Computed values

wurtzite aluminium nitride, cobalt-for-aluminum substitution, charge -1, spin 3/2, about C3v symmetry, nucleus: Co with 4 N at 2.02 to 2.03 Å, part of the defect and with the most spin / DFT-HSE06 (remark: transition-metal guests' couplings missed their lab check; the orbital term is left out, and may be large) / smallest-magnitude principal value of the ⁵⁹Co hyperfine tensor -112 MHz / intermediate-magnitude principal value of the ⁵⁹Co hyperfine tensor -112 MHz / ⁵⁹Co principal hyperfine coupling constant of largest magnitude -124 MHz / cobalt-59 Fermi contact coupling due to core polarisation -217 MHz